Computed values

hexagonal Sc₂Ir₁₂P₇ (space group P6̄, hexagonal)
functional: DFT-r2SCAN
avg. Bader charge (Sc): 1.73 e
avg. Bader charge (Ir): -0.35 e
avg. Bader charge (P): 0.11 e

orthorhombic SrNi₂Ti₂O₇ (space group Fmm2, orthorhombic)
functional: r2SCAN+U
ΔE_hull: 45 meV per atom
density: 5.18 g/cm³

Ba3AsP (space group Cmmm)
functional: r2SCAN+rVV10
ΔE_hull: 113 meV per atom
cohesive energy: 3.85 eV per atom
density: 4.49 g/cm³

monoclinic PdAu₆Zn₂ (space group C2/m, monoclinic)
functional: DFT-r2SCAN
mean atomic volume: 16.7 Å³ per atom